Simulation summary

N_O defect in a-In-Zn-O (In/Zn = 5/1), charge 0, with N bonded to In at 2.09 Å, In at 2.13 Å, In at 2.13 Å / DFT-r2SCAN (remark: a learned potential made the glass) / Bader partial charge on that nitrogen -1.12 e